monoclinic K4As2O7Br2 in C2 was studied in r²SCAN, where its volume per atom equals 21.4 Å³/atom.